Simulation summary

1. CuTi4Al5 (space group P4/mmm): r²SCAN density of electronic states g(E) within roughly 0.2 eV on either side of the Fermi level 0.653 states/eV per atom
2. Sc3GaAl3N7 (space group R3m), uniaxially strained by +1% along [1-100]: r²SCAN average transverse strain -0.218 %
3. B-Ta2O5 (space group C2/c), +1.5% biaxial strain in the (001) plane: HSE06 computed band gap 4.5 eV; vs measured: unstrained Ta2O5 (phase not stated): band gap = 4.0 eV (approximate)
4. Ge3TeSSe4 (space group P3m1), lattice fixed to that of Pt3TeSSe4: vdW-DF-C09 density of electronic states g(E) within roughly 0.2 eV on either side of the Fermi level 0.427 states/eV per atom
5. ordered MgSb0.5As1.5 (space group Cmc2_1): HSE06 largest Sb–ligand distance in the first coordination shell 2.654 Å
6. Au2HPSe4 (space group P1): PBEsol+D3(BJ) harmonic average of the effective mass of holes over crystal directions 1.156 mₑ
7. RbUO3Cl (space group P2_1/m), uniaxially strained by +2% along [100]: PBEsol low-frequency dielectric constant 11
8. HfZr4C4O (space group I4/mmm): PBEsol density of electronic states g(E) within roughly 0.2 eV on either side of the Fermi level 0.190 states/eV per atom